DFT results

[PET-OMat-S (machine-learned potential)] Sc2NiAl4Ge2 in I4/mmm: C44 = 44.84 GPa, polycrystalline Poisson's ratio ν (Hill average) = 0.259, longitudinal sound velocity vl (polycrystalline) = 6.094 km/s, polycrystalline shear wave velocity = 3.478 km/s, θD from the mean sound velocity = 445.8 K
[DFT-LDA] TiSiO4 in Cmmm: calculated E_gap = 0.98 eV
[r2SCAN meta-GGA] Ca3Lu3As2PS3 in Cm (remark: doubtful): electron effective mass = 0.29 m_0
[SevenNet-l3i5+D3(BJ) (machine-learned potential)] HfSnSi2O8 in I-4m2: formation energy per atom = -2.71 eV/atom